First-principles data

Bi₂AuK₂Rb₃ (space group R3̄m), neutral antisite Rb on the Au sublattice (Rb_{Au}), 32-atom cell
functional: HSE06
average outward displacement of the defect's nearest neighbors: 0.274 Å
maximum host-atom displacement: 0.821 Å

SnGe₆STe₆ (space group Cm), neutral antisite Te on the Ge sublattice (Te_{Ge}) (site 5 of 6), 42-atom cell, from the pure elements
functional: r2SCAN
E_form: 1.17 eV